First-principles data

## stannite-type Cu2CdSnTe4
SG4 results
theoretical widest gap in the density of states around EF: 0.302 eV
theoretical electronic gap between occupied and empty levels: 0.000 eV

## low-pressure Mg3BN3, copper on the boron site, 1 out of 6
HSE06 hybrid DFT results
theoretical widest gap in the density of states around EF: 1.915 eV
theoretical electronic gap between occupied and empty levels: 0.619 eV
net magnetic moment of the simulation cell (spin only): 2 μ_B
maximum site-projected spin moment: 0.538 μ_B